Simulation summary

Crystal  Space group  System  Theory  Remark  Result
Fe  Im-3m  (123)[-1-11] shear loading, all other σij = 0  GGA-PBEsol  -  strain energy (at 1.4% shear strain) 0.6 meV/atom; strain energy (at 3.5% shear strain) 3.6 meV/atom; strain energy (at 7% shear strain) 13.6 meV/atom; strain energy (at 10.5% shear strain) 28.9 meV/atom; strain energy (at 14% shear strain) 47.5 meV/atom; strain energy (at 17.5% shear strain) 67.7 meV/atom
amorphous HfO2 with 6.7 OH per nm², then modified (OH replaced by Cl: 1.7 per nm²)  -  recoil ejection of Hf from the surface, kick along the outward normal to the Hf atom, which has 6 Hf-O and 1 Hf-Cl bonds to the surface and lies 3.57 Å below the highest atom, 1.19 nm² cell at 0 K, one trajectory after a recoil of 12.68 eV  r²SCAN molecular dynamics  may be off, as the trajectory didn't conserve energy well; a learned potential made the glass  gain in potential energy (at 293.36 fs) 8.73 eV; gain in potential energy (at 351.57 fs) 9.40 eV; gain in potential energy (at 439.08 fs) 9.82 eV; gain in potential energy (at 550.73 fs) 9.64 eV; gain in potential energy (at 613.55 fs) 9.56 eV
cubic In2O3 (space group Ia-3) in which Br replaces 2.08% of the O atoms (9.5×10²⁰ cm⁻³)  -  periodic charge-neutral doping, pristine r2SCAN lattice constants, SOC not included  LAK on r²SCAN geometries  the same calculation in HSE06 missed its lab check  Fermi level above the valence band edge 3.110 eV; rise of the absorption edge 1.209 eV; optical effective mass of the electrons 0.395 m_e; unscreened plasma energy 1.83 eV
the aqueous equilibrium [Cd(C3H3O4)(H2O)5]⁺ + H2O ⇌ [Cd(C3H2O4)(H2O)6] + H⁺  -  ligand, in any protonation state: malonate  PBE0-D3(BJ)/SMD//B3LYP-D4 with no outer waters and a literature proton hydration energy  the same calculation in ωB97M-V/SMD missed its lab check; the method's mean absolute error on like measurements is 4.1 log units  pKa at 25 °C 9.7
2H-WSe2 (space group P63/mmc) doped with 2.0×10²¹ cm⁻³ vanadium occupying 12.5% of the tungsten sites  -  layered bulk crystal, periodic neutral dopants, pristine r2SCAN+rVV10 cell, no SOC  r²SCAN on r²SCAN+rVV10 geometries  the same calculation in HSE06 missed its lab check  computed change in the band gap on doping (between the host-like band edges) -0.127 eV
TiAl3  I4/mmm  interstitial S, under 1 bar each of H2S and H2, if no compound forms  r²SCAN  not checked against measurements  log10 of the solubility in S atoms per host atom (100 °C) -32.8; log10 of the solubility in S atoms per host atom (400 °C) -19.6; log10 of the solubility in S atoms per host atom (800 °C) -13.3
AlN  P63mc  brittle cleavage along a (10-10) sheet of Fe solutes occupying Al lattice sites, wurtzite phase, Fe areal density 1.62 nm⁻², i.e. 1 per 4 in-plane primitive cells, no net charge, cleavage between atomic layers separated by 1.79 Å, mixed Al/N termination on each side  r²SCAN  not checked against measurements; may depend on the slab's thickness  change in the relaxed work of separation per Fe atom (its segregation energy from the crystal to the new surface, negative if it embrittles) -0.59 eV; relative change in the relaxed work of separation (from the pure crystal's) -3.2 %; relaxed work of separation (both faces together) 4.69 J/m²
Al2O3-covered, cation-terminated In0.5Ga0.5As(001)  -  As atom (bonded to 1 Si at 2.41 Å, 1 Ga at 2.61 Å and 2 In at 2.67 to 2.73 Å; bonded to the added Si; 1.9 Å into the In0.5Ga0.5As from the interface) at a Ga dangling bond (backed by two As and one O) with Si in place of the Ga (charge +2; 0.9 Å into the In0.5Ga0.5As from the interface) in a stack  r²SCAN ΔSCF on HSE06 geometries  atoms' shifts narrowly missed their lab check; one small model of the interface; the alloy is an ordered stand-in; includes a wider rearrangement of the stack; the defect has rebonded away from its first site  core-level As 3d binding-energy shift (relative to the same atom without the defect) 0.94 eV
4H polytype of SiC (P6₃mc) with beryllium substituted for 2.78% of its carbon atoms (1.3×10²¹ dopants per cm³)  -  ordered array of neutral impurities on quasi-cubic (k) sites, 4 nearest-neighbor Si, pure host's r2SCAN lattice, local symmetry 3m, spin-orbit coupling neglected  HSE06 on r²SCAN geometries  not checked against measurements; another form is close in energy, and other methods may prefer it; the valence band edge is ill-defined  computed mean energy of the second-lowest minority-spin impurity band in the gap (above the valence band edge) 1.62 eV; computed bottom of the second-lowest minority-spin impurity band in the gap (above the valence band edge) 1.41 eV; computed top of the second-lowest minority-spin impurity band in the gap (above the valence band edge) 2.26 eV; filling of the second-lowest minority-spin impurity band in the gap 13 %; share on Be of the second-lowest minority-spin impurity band in the gap 27 %; share on Be's neighbors of the second-lowest minority-spin impurity band in the gap 32 %
H2O* + I* → HI* + OH* on Pt(111)  -  -  optB88-vdW//rev-vdW-DF2  not checked against measurements  reaction energy (each species adsorbed separately) 2.12 eV
OH-terminated α-cristobalite SiO2(101) with 4.9 single Si-OH groups per nm²  -  band of the Si-O stretch of OH bonded to Si (mixed with the motion of the slab's own bonds; bend of OH bonded to Si; the higher in wavenumber of 2 such; 2 modes per cell) at the reacting site after the step O-MoCl4* + N2H4 → O-MoCl3(NHNH2)* + HCl (earlier: MoCl5 binds at O-H and loses Cl as HCl), simulation cell of 1.6 nm²  r²SCAN+rVV10  such values missed their lab check in r2SCAN+rVV10; the product may have lower forms  harmonic wavenumber (intensity-weighted mean) 989 cm-1; harmonic wavenumber with D in place of H 891 cm-1
interstitial N at the coincidence interface of tetragonal MoSi2(110) with β-Si3N4(0001)  -  0.53 nm² of interface per solute atom, surface cell ratio 3:1, relative rotation 29.9°, residual Si3N4 strain 3.1% / 2.8%  r²SCAN  not checked against measurements; an idealized interface, with no sites tried inside the Si3N4  segregation energy from an interstitial site in bulk MoSi2 (negative if bound) (most stable site) -4.54 eV
Mo  Im-3m  ordered alloy with Y on 1 of 16 Mo sites, neutral Mo15Y cell of symmetry Pm-3m, in tension along [100], other stresses relaxed  r²SCAN  not checked against measurements; earlier instabilities weren't tested  ideal tensile strength (first peak of the true stress) 25.5 GPa; engineering tensile strain at the peak stress 12.5 %; change in the ideal tensile strength from the pure host's -19.2 %
zinc-blende ZnS(110), with one H2S for each top Zn, a third of them split into SH and H  -  band of the bend of SH bonded to Hf and Zn (the highest in wavenumber of 4 such; one mode per cell) at the reacting site after the step S-H* + HfCl4 → S-HfCl3* + HCl, 1.2 nm² cell  r²SCAN+rVV10  not checked against measurements; the product may have lower forms  infrared intensity (per cell, field normal to the surface) 3.1 km/mol
oxidation of the Si–Si bond in the silicon cluster model SiHF2-SiH3 by ClO⁻ in aqueous solution  -  microsolvated by 3 additional H2O, c(etchant) = 1 mol/L, oxidation in multiple steps  r²SCAN-D4/SMD//B3LYP-D4  this method missed its lab check; the vibrations don't confirm a saddle  Gibbs energy of the first transition state relative to the separated reactants (Si-O forms, 25 °C) 29.6 kJ/mol
phosphosilicate glass with one P to eight Si (modelled as Si32P4O74)  -  reaction P-O + H2S → P-SH + H-O of one molecule with one P-O bond, at one 1.58 Å bond picked for a low transition state, with the attacked P bonded to 4 O, and the leaving O to 1 P and 1 Si at an angle of 143° to the bond  PBE0-D3(BJ) on r²SCAN+rVV10 geometries  not checked against measurements; the glass is a bond-switching model  energy of the molecule beside the bond before it reacts (relative to the free gas and the empty glass) -0.46 eV
gaseous PHF2  -  name: difluorophosphine  binary-encounter-Bethe (BEB) theory on G0W0 levels//ωB97X-D3(BJ)  this method missed its lab check  peak total electron-impact ionization cross section 5.57 Å²
reaction AlH3(N(CH3)3)* → AlH3* + N(CH3)3* on Al/Ir-terminated IrAl(110) precovered with 9.8 F per nm²  -  A = 1.02 nm²  optB88-vdW//rev-vdW-DF2  the same calculation in rev-vdW-DF2 missed its lab check on clean surfaces' barriers; the surface itself rearranges; a bond is so stretched that an adsorbate may be little more than its pieces; the layer rearranges into a lower form than its reference; it may split as it lands; the layer has a lower arrangement that the search missed; counts from the reactant's rearranged layer; the search may have missed a lower arrangement of the layer; may include a further rebuilding of the surface; no saddle was found on the path  energy of the proposed path's top above the adsorbed reactant 1.00 eV
a-InGaZnO4 with 6.9 surface OH sites per nm²  -  band of the C-C stretch of CH3 bonded to C (mixed with the rock of CH3 bonded to C; skeletal bend at C bonded to three C and N; the highest in wavenumber of 4 such; 2 modes per cell) at the reacting site before the step O-SiH2(NHtBu)* + H2O → O-SiH2(OH)* + tBuNH2 (earlier: SiH2(NHtBu)2 binds at O-H and loses NHtBu as tBuNH2), simulation cell of 1.2 nm²  GGA-PBEsol  not checked against measurements; one small patch, and a learned potential made the glass; rough, from few k-points  infrared intensity (per cell, summed over both in-plane directions) 95 km/mol
In-doped SrZrO3 perovskite with 1 In on Zr sites and 1 interstitial hydrogen per 8 f.u.  -  most stable configuration found, fully relaxed, P1 symmetry, pseudocubic a ≤ b ≤ c, clamped single-domain values at 0 K  GGA-PBEsol  the same calculation in r2SCAN+rVV10 missed its lab check; the cell is polar, so this may be a frozen ferroelectric's response  lowest principal static permittivity 28.1; middle principal static permittivity 31.3; highest principal static permittivity 40.1
Si dangling bond bonded to two Si atoms and one Ge atom near the SiO2/strained Si0.75Ge0.25(110) interface, Si0.75Ge0.25 at the in-plane lattice constant of Si  -  0.8 Å into the Si0.75Ge0.25 from interface 2, total charge +1, reaction: Si-H + H on an anion → bare Si + H2  r²SCAN  one path at one site in one model; the H2 is bound to the site; the reactants have a lower arrangement; only H's modes are counted; the same calculation in HSE06 missed its lab check  zero-point correction to the forward barrier (with hydrogen) -0.133 eV; zero-point correction to the forward barrier (with deuterium) -0.094 eV; zero-point correction to the reverse barrier (with hydrogen) -0.026 eV; zero-point correction to the reverse barrier (with deuterium) -0.018 eV; zero-point correction to the reaction energy (with hydrogen) -0.107 eV; zero-point correction to the reaction energy (with deuterium) -0.075 eV
a single Ti adatom at a close-packed step of Ta(110)  -  -  transition-state theory on PBEsol  the same calculation in r2SCAN+rVV10 missed its lab check on barriers; functionals disagree on its spin  rate per path of hopping on the terrace (25 °C) 1.1e+08 s⁻¹; rate per path of hopping on the terrace (100 °C) 8.2e+08 s⁻¹; rate per path of hopping on the terrace (250 °C) 8e+09 s⁻¹; rate per path of hopping on the terrace (400 °C) 2.8e+10 s⁻¹
HF2⁻-mediated cleavage of the Si-O bond of Si(OH)3-OH in water  -  4 added explicit waters, c(etchant) = 1 mol/L, associative path instead of the lowest path located  ωB97M-V/C-PCM//B3LYP-D4  this method missed its lab check  Gibbs energy barrier at 25 °C (largest rise from the reactants or any minimum reached first) 52.7 kJ/mol
the reactant complex of the gas-phase ligand exchange PtHCl(CO)2 + BH3 → PtH2(CO)2 + BH2Cl  -  singlet  ωB97X-D3(BJ)  -  entropy at 298 K and 1 bar relative to the separated reactants -138.6 J/(mol K); total Hirshfeld charge on the first reactant's atoms 0.38 e